First-principles data

| compound | space group | case | method | DOS near EF (about ±0.2 eV) [states/eV per atom] |
|---|---|---|---|---|
| orthorhombic TiNbSi4 | Pmma, #51 | (100) surface plane, 3.6 Å thick layer | r2SCAN | 0.633 |
| monoclinic Mo2CoS4 | C2/m, #12 | (100) surface plane, 11.3 Å thick layer | PBEsol | 0.608 |